Crystal, Symmetry, Method, Heat of formation [eV/atom]
TiNbCr4, "F-43m, no. 216", HSE06, 0.6
Hg2GeSiAs4, I-42m, LDA, 0.1